Hf2ZrNbN4 in Pmm2
functional: hybrid DFT (HSE06)
N(E) within ~0.4 eV of E_F: 0.275 states/eV per atom

Ta₃ZrSi₄C₈ in P1, triclinic
functional: DFT (r2SCAN)
N(E) within ~0.4 eV of E_F: 0.285 states/eV per atom
alloy formation enthalpy from the Cm parent compounds TaSiC₂ and ZrSiC₂: -1.751 meV atom⁻¹

TiHf₅C₆ in P3̄m1, trigonal, Bᵢ×, 36-site supercell
functional: TM
N(E) within ~0.4 eV of E_F: 0.197 states/eV per atom

Ga₄BiTa₇C₄ in Cm, monoclinic, two solute atoms near each other
functional: hybrid DFT (HSE06)
N(E) within ~0.4 eV of E_F: 0.282 states/eV per atom

AuBaGe in P6₃/mmc, hexagonal, Rb_{Ba}, 12.5% Rb-doped
functional: DFT (r2SCAN)
N(E) within ~0.4 eV of E_F: 0.656 states/eV per atom

ordered Hf₀.₈₇₅Ti₀.₁₂₅C in P4/mmm, tetragonal, B_{C} (site 1 of 4), 1/16 substitution
functional: HISS
N(E) within ~0.4 eV of E_F: 0.115 states/eV per atom

ordered Hf₀.₂Zr₀.₈C in C2/m, monoclinic, V_{C}× (site 3 of 3), 30-site supercell
functional: r²SCAN+SOC
N(E) within ~0.4 eV of E_F: 0.138 states/eV per atom

Ga₃Ir₄ScLa₂ in C222, orthorhombic, Ag_{Ir} (site 3 of 3), 1/12 substitution
functional: rev-vdW-DF2
N(E) within ~0.4 eV of E_F: 0.565 states/eV per atom

ScIrO4 in P21/c, Pd substituting for Ir, 1 in 8
functional: DFT (PBEsol)
remark: doubtful: the cell isn't fully relaxed
N(E) within ~0.4 eV of E_F: 0.560 states/eV per atom

HfSeTe in P1, triclinic, V_{Hf}× (site 1 of 5), 30-site supercell
functional: rVV10
remark: doubtful: it relaxed to a cell whose proportions differ from the given one's by over 8%
N(E) within ~0.4 eV of E_F: 0.317 states/eV per atom

V₅Si₃ in P6₃/mcm, hexagonal, Ti_{V} (15-fold site), 1/20 substitution
functional: DFT (r2SCAN)
remark: doubtful
N(E) within ~0.4 eV of E_F: 0.694 states/eV per atom

Cu3AsS4 in I-42m, Ag substituting for As, 1 in 4
functional: r²SCAN+rVV10
N(E) within ~0.4 eV of E_F: 0.410 states/eV per atom

Bi₂ScCa in R3̄m, rhombohedral, Sb_{Bi}, 1/14 substitution
functional: DFT (PBEsol)
N(E) within ~0.4 eV of E_F: 0.580 states/eV per atom

Ga₆NAs₄Sb in Cm, monoclinic
functional: hybrid DFT (HSE06)
N(E) within ~0.4 eV of E_F: 0.059 states/eV per atom

La6RhSb2 in P31m, neutral Sb vacancy, 27-atom cell
functional: hybrid DFT (HSE06)
N(E) within ~0.4 eV of E_F: 0.989 states/eV per atom

Al₁₁MgN₈As₄ in P3m1, trigonal, dopants on mutually distant sites
functional: HSE12s
N(E) within ~0.4 eV of E_F: 0.060 states/eV per atom

Rh₄VMg₃ in R3̄m, rhombohedral, Au_{Rh} (next to 7 Mg, 6 Rh and 1 V), 1/16 substitution
functional: hybrid DFT (HSE06)
N(E) within ~0.4 eV of E_F: 0.315 states/eV per atom

D019 Ir₃W in P6₃/mmc, hexagonal, Ru_{W}, 1/6 substitution
functional: HISS
N(E) within ~0.4 eV of E_F: 0.455 states/eV per atom

Si₅C in P4̄m2, tetragonal, Ge_{C}, 1/8 substitution
functional: DFT (PBEsol)
N(E) within ~0.4 eV of E_F: 0.068 states/eV per atom

Rh₅Ru₇ in P6̄m2, hexagonal, Ag_{Rh} (next to 12 Rh), 6.67% Ag-doped
functional: DFT (PBEsol)
N(E) within ~0.4 eV of E_F: 1.039 states/eV per atom

Cu₂O₃ in Cmmm, orthorhombic
functional: BLYP
N(E) within ~0.4 eV of E_F: 0.690 states/eV per atom
largest single-site spin moment (m_max): 0.000 Bohr magnetons

Pt₇CaBa₂B₂ in C2/m, monoclinic
functional: hybrid DFT (HSE06)
N(E) within ~0.4 eV of E_F: 0.177 states/eV per atom

Cu₃Sc₃SiGe₂ in P31m, trigonal, Zn_{Cu}, 1/9 substitution
functional: mBEEF
N(E) within ~0.4 eV of E_F: 0.247 states/eV per atom

SnGeC₃Si₇ in Cm, monoclinic
functional: DFT (PBEsol)
N(E) within ~0.4 eV of E_F: 0.247 states/eV per atom
alloy formation enthalpy from the Cm parent compounds SnGe₄Si₇ and SnC₄Si₇: -0.056 meV atom⁻¹